HSE run on Y3Ag8 (space group C2/m, monoclinic), (110) face, 7.6-Å-thick slab (remark: doubtful: the cells may differ in a second way, such as a distortion that only some of them made, so their differences needn't come from the stated change) finished: work function Φ = 3.68 eV
r²SCAN run on AuSnBi2 (space group Pmmn, orthorhombic), (100) face, 7.8-Å-thick slab finished: work function Φ = 4.31 eV